Ag (Fm-3m), In on Ag's site at the coherent twin boundary on (111), relative to its site in the bulk
functional: r²SCAN (VASP)
remark: not checked against measurements
site energy (0.0 Å from the fault's middle, in hexagonal stacking): -0.018 eV
site energy (2.4 Å from the fault's middle, in cubic stacking): -0.004 eV
site energy (4.8 Å from the fault's middle, in cubic stacking): 0.000 eV